Calculated properties

crystal, space group, method, plasma frequency [eV], Fermi-surface rms average of vF [×10⁵ m/s], ρ0 × λ [×10⁻¹⁶ Ω m²], "ωp,min [eV]", plasma frequency along the direction where it is highest [eV], resistivity × MFP along the best axis [×10⁻¹⁶ Ω m²]
Pt₁₂Al₃Sb, P4/mmm, DFT (r2SCAN), 2.34, 2.73, 26.8, 1.26, 2.73, 20.4